{"formula": "diffusion of the pair of substitutional Cu and a vacancy on Al sites along the Σ5 (310)[001] symmetric tilt grain boundary in CsCl-type IrAl", "xc": "RPBE", "remark": "not checked against measurements", "segregation energy from the same defect in bulk IrAl (negative if bound) [eV]": 0.49}